At the r²SCAN+rVV10 level, AgPbF<sub>6</sub> (silver lead fluoride) in P-1, No. 2 shows a formation energy of -1.8 eV per atom.

At the a study of an altermagnet's splitting in HSE06 (with r²SCAN+U's k-mesh correction) level, LiFeO<sub>2</sub> (lithium iron oxide) in P4<sub>3</sub>2<sub>1</sub>2, No. 96 (remark: from a coarse k-mesh) shows an average altermagnetic splitting ⟨ΔE⟩ from HSE06 of 0.030 eV.

At the r2SCAN level, CaBiF<sub>7</sub> (calcium bismuth fluoride) in Cmcm, No. 63 shows a V<sub>avg</sub> (vs. Li, lower cutoff 1.5 V) of 3.96 V, a specific capacity for lithium down to 1.5 V of 351 mAh/g and a volume change on Li uptake down to 1.5 V of -5 %.

According to r2SCAN, GdRh<sub>3</sub>Si<sub>2</sub> (gadolinium rhodium silicide) in Imma, No. 74 has a maximum local magnetic moment of 7.07 μ_B, a magnetic polarization J of 0.87 T, a magnitude of the spin polarization at the Fermi level of 3 % and a ferromagnetic stabilization energy relative to the lowest competing magnetic order of 6 meV per magnetic atom.

At the PBE level, Rb<sub>3</sub>TaSe<sub>4</sub> (rubidium tantalum selenide) in I-43m, No. 217 shows a cell volume per atom of 38 Å^3/atom.

At the r²SCAN+U level, Ba<sub>2</sub>NiTaO<sub>6</sub> (barium nickel tantalum oxide) in Fm-3m, No. 225 shows a maximum local magnetic moment of 1.41 μ_B, a magnetic polarization J of 0.09 T, a magnitude of the spin polarization at the Fermi level of 100 % and a ferromagnetic stabilization energy relative to the lowest competing magnetic order of 4.6 meV per magnetic atom.

At the r²SCAN+U+rVV10 level, Ac<sub>2</sub>NiO<sub>4</sub> (actinium nickel oxide) in P4/nmm, No. 129 shows a D<sub>calc</sub> of 8.96 g/cm^3 and an energy above the convex hull of competing phases of 46 meV atom⁻¹.

At the HSE06 level, RbZnAs (rubidium zinc arsenide) in P6<sub>3</sub>/mmc, No. 194 shows a calculated direct gap E<sub>g</sub>^dir of 1.01 eV.

At the rev-vdW-DF2 level, (HClO)(Cl2)·H2O in Cm shows a cell volume per atom of 17 Å^3/atom.

At the r2SCAN level, Cr<sub>2</sub>SiB<sub>2</sub> in Cmmm, No. 65 shows a D<sub>calc</sub> of 5.84 g/cm^3, an energy above the convex hull of competing phases of 29 meV atom⁻¹, a cohesive energy E<sub>c</sub> of 5.13 eV per atom and an electronic DOS g(E<sub>F</sub>) of 0.29 per eV per atom.

According to r2SCAN, GdHfB<sub>8</sub> (gadolinium hafnium boride) in Cmmm, No. 65 has a net magnetization of 0.0 μ_B/atom.

At the r²SCAN+rVV10 level, KTiPSe<sub>5</sub> in C2/m, No. 12 shows a D<sub>calc</sub> of 3.87 g/cm^3, an energy above the convex hull of competing phases of -8 meV atom⁻¹ and a cohesive energy E<sub>c</sub> of 3.75 eV per atom.

According to DD-r²SCANH with spin-orbit coupling, perovskite SrHfS3 in Pnma has a calculated bandgap energy of 2.5 eV.

At the PBEsol level, monoclinic K<sub>2</sub>AgF<sub>4</sub> shows a frontier d-band width of 0.49 eV, a magnitude of the largest tight-binding hopping matrix element of the frontier d bands of 0.080 eV, an electronic dimensionality from the connectivity of the dominant hopping integrals of 1 and a frontier d-level spread of 0.00 eV.

At the r2SCAN level, Ti3Nb in Fm-3m shows a net magnetization of 0.0 μ_B/atom.

According to r²SCAN+rVV10, Cr2H3(NH2)3 in R3m has a maximum local magnetic moment of 2.11 μ_B, a magnetic polarization J of 0.00 T and a ferromagnetic stabilization energy relative to the lowest competing magnetic order of -272.9 meV per magnetic atom.

At the r2SCAN level, Sc<sub>6</sub>RhTe<sub>2</sub> (scandium rhodium telluride) in P-62m, No. 189 shows a D<sub>calc</sub> of 5.25 g/cm^3, an energy above the convex hull of competing phases of -6 meV atom⁻¹, a cohesive energy E<sub>c</sub> of 4.66 eV per atom and an electronic DOS g(E<sub>F</sub>) of 0.91 per eV per atom.

According to HSE06, α-Sr<sub>2</sub>VO<sub>4</sub> has a maximum local magnetic moment of 0.76 μ_B and a magnetic polarization J of 0.00 T.

According to r2SCAN, Sc<sub>2</sub>Ni<sub>2</sub>AlSi (scandium nickel aluminum silicide) in Pmc2<sub>1</sub>, No. 26 has a net magnetization of 0.0 μ_B/atom.

According to PBE, Ag<sub>2</sub>O<sub>3</sub> (silver oxide) in Fdd2, No. 43 has a D<sub>calc</sub> of 6.61 g/cm^3, an energy above the convex hull of competing phases of 106 meV atom⁻¹ and a cohesive energy E<sub>c</sub> of 2.86 eV per atom. As measured, Ag2O3 (Fdd2) has a density of 7.084 g/cm³.

At the HSE06 level, NaLaHf2O6 in R3 shows a calculated bandgap energy of 5.7 eV.

At the r2SCAN level, Ba2ScRuO6 in Fm-3m shows a D<sub>calc</sub> of 6.36 g/cm^3 and a cohesive energy E<sub>c</sub> of 5.91 eV per atom.

According to G0W0 with the Bethe-Salpeter equation (from r²SCAN), NaBa<sub>2</sub>O(BO<sub>3</sub>) in C2/c, No. 15 has a calculated E<sub>g</sub>^opt (G0W0+BSE) of 4.27 eV, a lowest direct excitonic transition energy from G₀W₀ and the Bethe–Salpeter equation of 4.35 eV and a calculated E<sub>b</sub> of the optical-gap exciton of 0.61 eV.

At the r²SCAN+rVV10 level, MnCrTe2I in Pnma shows a formation energy of -0.5 eV per atom.